Computed values

Formula & Symmetry & Case & Functional & Surface energy σ [J m⁻²] \\
\hline
TiSnCl6 & R3 & (11-20) surface & r²SCAN+rVV10 & 0.23 \\
SrGe(BO$_3$)$_2$ & R$\bar{3}$ & (10$\bar{1}$4) surface & r²SCAN & 0.71 \\
Zr$_6$RuAl$_2$ & P$\bar{6}$2m & (11$\bar{2}$0) surface & r²SCAN & 1.78 \\
DyAlB4 & Pbam & (041) surface & r²SCAN & 2.01 \\
Li$_2$Ni$_{19}$Si$_6$O$_{32}$ & C2/m & (001) surface & r²SCAN & 1.84 \\
Li$_2$Cu$_5$S$_5$ & R3m & (0001) surface & r²SCAN & 0.34 \\
PdScTe & F$\bar{4}$3m & (110) surface & r²SCAN & 0.48 \\
ScZr$_3$Te$_4$ & P$\bar{3}$m1 & (01$\bar{1}$1) surface & r²SCAN+rVV10 & 0.99 \\